DFT results

According to hybrid DFT (HSE06), the complex formed by indium-site titanium and indium-site zinc (Ti_In–Zn_In) in bixbyite indium oxide (charge +1, spin 1/2, on the In site with 6 O at a mean 2.19 Å and the In site with 6 O at a mean 2.19 Å, about C1 symmetry, nucleus: In with 6 O at 2.15 to 2.19 Å, 2.16 Å from the atom with the most spin) (remark: a lower, rearranged state exists) has a ¹¹⁵In nuclear quadrupole coupling constant of -97.5 MHz, an electric field gradient asymmetry parameter of 0.17, a N↑ − N↓ in the atom's Voronoi cell of -0.009 electrons, an integrated s spin density inside the atomic PAW sphere of -0.005 electrons, a p-projected spin magnetization within the atom's PAW sphere of -0.007 electrons and an atomic d spin population ρ_d (PAW sphere) of -0.001 electrons.